PET-OMat-S+D3(BJ) (machine-learned potential) predicts that Rb2CaMgSb2 (P-4m2) has an elastic tensor component C44 of 7.69 GPa, a Poisson's ratio from the Hill-averaged bulk and shear moduli of 0.274, a longitudinal wave speed cL in a polycrystal of 3.170 km s⁻¹, an aggregate shear-wave velocity VS of 1.769 km s⁻¹ and a ΘD (elastic) of 177.5 K.

PET-OMat-S (machine-learned potential) gives CoPt₂Pd (P4/mmm) an elastic tensor component C44 of 88.73 GPa, a Poisson's ratio from the Hill-averaged bulk and shear moduli of 0.321, a longitudinal wave speed cL in a polycrystal of 4.295 km s⁻¹, an aggregate shear-wave velocity VS of 2.207 km s⁻¹ and a ΘD (elastic) of 302.2 K.